Simulation summary

## Fe8Pt6CoPd in No. 2, under 10 GPa pressure
r2SCAN results
average DOS within approximately ±0.4 eV of the Fermi level: 0.507 states/eV per atom
spin polarization ratio near the Fermi energy: -52.98 %
maximum local spin moment: 3.282 Bohr magnetons

## TiMn2Pt in No. 123, AFM ↑↑↓↓
MS-PBEl results
average DOS within approximately ±0.4 eV of the Fermi level: 1.037 states/eV per atom
maximum local spin moment: 3.226 Bohr magnetons

## Au6Sn5 in No. 15, biaxially strained by +1.5% in the (001) plane
HSE06 results
average DOS within approximately ±0.4 eV of the Fermi level: 0.337 states/eV per atom
strain energy: 0.607 meV per atom
mean in-plane stress σ_∥ (positive = tensile): 0.263 GPa

## Ni2AgS4 in No. 10, under 6 GPa pressure
LDA results
average DOS within approximately ±0.4 eV of the Fermi level: 0.440 states/eV per atom